{"formula": "Ag2HgGeSe4", "sg": "I-4, no. 82", "xc": "HSE06+D3", "net moment [μB per atom]": 0.00}
{"formula": "CaAg5In", "sg": "Pnma", "xc": "DFT (r2SCAN)", "net moment [μB per atom]": 0.00}
{"formula": "Ag5GeO4", "sg": "P21/c", "xc": "DFT (r2SCAN)", "net moment [μB per atom]": 0.00}
{"formula": "Cd3In2Se6", "sg": "R3, no. 146", "xc": "DFT (r2SCAN)", "net moment [μB per atom]": 0.00}